{"compound": "baddeleyite (zirconia)", "system": "nitrogen in an interstitial position, net spin 1 μB at charge -2 and 0 μB at charge -3", "method": "HSE06 hybrid DFT", "remark": "one charge is never the lowest (negative U); such values missed their lab check", "emission width at 0 K (electron capture at charge -2) [eV]": 0.48}
{"compound": "SiCl4 adsorbed on the mixed cobalt/silicon-terminated (100) face of CoSi already covered with 3.4 CO species per square nanometer", "system": "1.17 nm² cell", "method": "rev-vdW-DF2", "net Bader charge on the adsorbate [e]": 0.02, "work function change on adsorption [eV]": -0.53, "highest harmonic wavenumber of the adsorbate [cm-1]": 608}
{"compound": "ordered Hf0.5Zr0.5O2", "space_group": "Pc", "system": "pair made of a strontium-on-hafnium substitution and a silicon-on-hafnium substitution, polar orthorhombic phase, Hf and Zr in alternate (001) planes, charge -2", "method": "r2SCAN meta-GGA", "Bader charge of O (one atom 1.3 Å from the defect's centre) [e]": -1.52, "Bader charge of O (one atom 1.8 Å from the defect's centre) [e]": -1.52, "Bader charge of O (one atom 2.2 Å from the defect's centre) [e]": -1.51, "Bader charge of O (one atom 2.6 Å from the defect's centre) [e]": -1.33, "Bader charge of O (mean over 2 atoms 2.8 Å from the defect's centre) [e]": -1.32, "Bader charge of O (one atom 3.2 Å from the defect's centre) [e]": -1.32}
{"compound": "one adsorbed S atom on the bare (10-10) surface of GaN", "method": "r2SCAN+rVV10", "remark": "not checked against measurements", "adsorption energy from the free atom (negative if bound) [eV]": -3.304}